Simulation summary

DFT-PBEsol gives the (11-20) surface of HfZr2S6 in P-3m1 (9.4 Å film) an ionisation energy of 5.12 eV. DD-r2SCANH gives a nickel substitutional on indium in monoclinic K<sub>2</sub>NaInBr<sub>4</sub> in P2/m (1/4 substitution) a theoretical largest gap near E<sub>F</sub> of 4.117 eV, a theoretical energy of the lowest unoccupied state relative to the highest occupied state of 4.117 eV, a total spin moment m<sub>s</sub> of the cell of 1 Bohr magnetons and a maximum site-projected spin moment of 0.982 Bohr magnetons. vdW-DF3-opt2 gives Al substituting for Pt in RuPt in P4/nmm (1 in 16) a density of states within about 0.4 eV of the Fermi energy of 0.914 states/eV per atom. HSE12s predicts that Cu4Ge2SeS5 in P1 (remark: doubtful) has an orientationally averaged effective hole mass (harmonic average) of 0.424 m₀.